Calculated properties

defect complex of an oxygen vacancy and an added hydrogen atom near the a-Al2O3/a-InGaZn4O7 heterointerface, a-InGaZn4O7 side of interface 1, d = 2.2 Å by TASK (remark: one site in one model; the glass itself may hold the carrier; the passivant doesn't stay bonded at the defect; includes a wider rearrangement of the stack; its depth differs with its charge; the same calculation in HSE06 missed its lab check) → thermodynamic charge-state transition energy (+3/+1) measured from the valence band top of amorphous InGaZn4O7 0.77 eV